First-principles data

Task: estimate the DFT-r2SCAN result for Rh<sub>6</sub>IrAl (space group P4/mmm).
Answer: interband ε<sub>2</sub> at 3 eV 18 and interband ε<sub>2</sub> at 5 eV 5.5

Q: What does DFT-r2SCAN give for CaLa<sub>2</sub>Ga (space group Cmcm)?
A: The La 5d orbital occupancy per atom is 2.3, the mean energy of the filled lanthanum 5d states measured from the Fermi level is -1.05 eV, the La 4f orbital occupancy per atom is 0.1, the mean energy of the filled lanthanum 4f states measured from the Fermi level is -0.71 eV, the Ga 4s orbital occupancy per atom is 1.3 and the mean energy of the filled gallium 4s states measured from the Fermi level is -5.88 eV.

Q: What does DFT-HSE06 give for Li2HfS3 (space group C2/m)?
A: The computed energy band gap is 2.60 eV.

Task: estimate the DFT-r2SCAN result for Ti<sub>3</sub>Nb<sub>2</sub>Rh<sub>2</sub> (space group I4/mmm).
Answer: hyperbolic bandwidth 0.00 eV and mean imaginary part of the interband dielectric function from 800 to 2500 nm 62